Simulation summary

r²SCAN+rVV10 run on monoclinic P21/c HfO2 with 3.12% cation-site Ni doping and 1.56% of O sites vacant for charge compensation, unstressed, disorder represented by a single Hf31NiO63 quasirandom cell finished: mean Born effective charge of Ni = 2.25 e, mean Born effective charge of Hf = 5.12 e, mean Born effective charge of O = -2.55 e